Q: What does r2SCAN+D4 give for monoclinic ZrTa₂Se₆ [C2/m]?
A: The modulus of rigidity is 25 GPa and the modulus of elasticity is 60 GPa.

Q: What does r²SCAN give for Dy3HfN4 [Cmmm]?
A: The density is 10.99 g/cm³, the decomposition energy (negative if stable) is 9 meV/atom and the N(E_F) is 0.14 per eV per atom.

Task: estimate the r2SCAN+rVV10, against HSE06's band edges result for the Coᵢ defect in orthorhombic Ag₂GeSe₂S [Cmc2₁].
Answer: donor ionization energy 0.24 eV, acceptor CTL w.r.t. VBM 1.02 eV and energy separation between the deepest defect level and the nearest band edge 0.30 eV

Task: estimate the r2SCAN+rVV10 result for tetragonal Zr₄TiSiSb₂ [I4/mcm].
Answer: net magnetization 0.00 μB/atom

Task: estimate the r2SCAN+rVV10 result for hexagonal ScAlB₄ [P6/mmm].
Answer: volume 9.2 Å^3/atom

Task: estimate the GGA-PBEsol result for monoclinic PtSnSb [P2/m].
Answer: density 10.35 g/cm³, decomposition energy (negative if stable) 34 meV/atom and N(E_F) 0.45 per eV per atom

Q: What does r2SCAN+U give for triclinic Ca₃ZnFe₁₂Ti₁₆O₄₈ [P1] (remark: the magnetic order is undecided)?
A: The net magnetization is 0.60 μB/atom.

Task: estimate the r²SCAN result for the (110) surface of CeRh2Au [Fm-3m].
Answer: surface energy 1.07 J/m²

Task: estimate the r2SCAN, against HSE06's band edges result for the Fᵢ defect in monoclinic Hg₂Ge₂AsP₃ [C2].
Answer: donor ionization energy 0.12 eV, acceptor CTL w.r.t. VBM 0.36 eV and energy separation between the deepest defect level and the nearest band edge 0.12 eV

Task: estimate the r²SCAN result for tetragonal BaCaHf₂O₆ [I4mm].
Answer: volume 14.3 Å^3/atom

Task: estimate the r²SCAN result for VSi31O64 [C2] (remark: the magnetic order is undecided).
Answer: largest site-resolved magnetic moment 0.74 Bohr magnetons and spontaneous magnetization 0.01 T

Task: estimate the r²SCAN result for the Pᵢ defect in rhombohedral Ni₃Si₄ [R3̄m] (remark: with one Ni atom pushed out of its site).
Answer: relaxation volume of one P interstitial 11.6 Å^3